{"formula": "Mg4N8Ta3Ti", "sg": "R-3m, rhombohedral", "case": "neutral vacant tantalum site, 32 atoms/cell", "xc": "GGA-PBEsol", "D(E) averaged from about 0.4 eV below to about 0.4 eV above E_F [states/eV per atom]": 0.208}
{"formula": "Li2MgO4Ti", "sg": "I-4m2, tetragonal", "case": "neutral native lithium interstitial, 40 atoms per supercell, pure elements as reference", "xc": "r2SCAN+D3(BJ)", "E_form [eV]": 0.37}